Task: estimate the HISS result for N on Si's site near the interface of SiO2 on Si(001) (model 3) (7.3 Å into the Si from interface 1) (remark: one site in one model; shallow levels aren't counted).
Answer: stable charge with the Fermi level at the VBM of Si 1 e and stable charge with the Fermi level at the CBM of Si -1 e

Task: estimate the RPBE//rev-vdW-DF2 result for an adsorbed I atom on the Si-terminated TaSi2(10-12) surface precovered with 3.9 N(CH3)2/nm² (surface cell area 1.53 nm²) (remark: the same calculation in rev-vdW-DF2 missed its lab check on clean surfaces).
Answer: adsorption energy (negative if bound) -1.60 eV

Q: What does HSE06 give for sodium at the indium position (Na_{In}) in ZB indium(III) phosphide (overall spin moment 0 μB when the defect charge is 0, 1 μB when it is -1) (remark: the spin is unsure; one vibration describes it poorly; from an extrapolated curve; such barriers missed their lab check, and real ones can be far lower)?
A: The classical capture barrier from the configuration-coordinate curves (hole capture at charge -1) is 0.45 eV.

Q: What does PBEsol give for the band of the antisymmetric N-C stretch of CH3 bonded to N (mixed with the rock of CH3 bonded to N; one mode per cell) at the reacting site after the step SiMe3(NMe2) → SiMe3* + NMe2* on bare Mo(110) surface (cell area 1.1 nm²) (remark: such values missed their lab check in r2SCAN+rVV10; the product may have lower forms)?
A: The harmonic wavenumber is 1104 cm-1.

Q: What does r2SCAN on r2SCAN+rVV10 geometries give for an unsupported 6-cation-layer Hf0.5Zr0.5O2 (001) slab cleaved from the tetragonal P42/nmc phase (orientation referred to a 3.6 Å × 3.6 Å × 5.2 Å cell, cation planes alternately Hf and Zr, peroxide formed by adding 1 O per 26 Å² to each face) (remark: not checked against measurements; the bare film is only metastable; it may have no barrier to the lower form; only metastable)?
A: The energy change from the bare film (per O added as a peroxide, taking up O2, negative if favorable) is 0.062 eV.

Q: What does r2SCAN give for an O atom (bonded to 1 In and 2 Ga; 3.22 Å from the defect) at interstitial H (charge -1; as a hydroxyl; nearest metals Ga at 2.3 Å, Ga at 2.4 Å, In at 2.5 Å, Ga at 2.6 Å and In at 2.9 Å) in amorphous In-Ga-Zn-O (In:Ga:Zn = 1:2:1) (remark: not checked against measurements; a learned potential made the glass; metals trap two of the electrons, and in HSE06 such forms are almost never as stable as charge +1; includes a lasting rearrangement of the glass; without the cell's charged background, about 0.2 eV higher per unit of positive charge; with the core hole its sign may differ)?
A: The initial-state O 1s binding-energy shift (relative to its element's mean in the defect-free film) is 0.39 eV and the initial-state O 1s binding-energy shift (relative to the same atom without the defect) is -0.18 eV.

Q: What does optB86b-vdW on r2SCAN geometries give for dissolved Pd in tantalum mononitride [P-62m, No. 189] (element-rich limits at μ_i = μ_i(pure element) or where a vacancy formation energy reaches zero, other compounds neglected) (remark: the same calculation in r2SCAN missed its lab check; may not be converged with the cell's size; this route is in doubt)?
A: The equilibrium activation energy of diffusion by Ta vacancies, from its most stable site (Ta-rich) is 6.51 eV and the equilibrium activation energy of diffusion by Ta vacancies, from its most stable site (N-rich) is 3.83 eV.

Task: estimate the rev-vdW-DF2 result for the band of the symmetric Sn-C stretch of CH3 bonded to Sn (one mode per cell) at the reacting site after the step O-SnMe3* + H2O → O-SnMe2(OH)* + CH4 (earlier: SnMe4 binds at O-H and loses Me as CH4) on amorphous InGaZnO4 with 6.9 OH per nm² (1.2 nm² cell) (remark: one small patch, and a learned potential made the glass; the product may have lower forms).
Answer: mean length of the stretching bonds 2.144 Å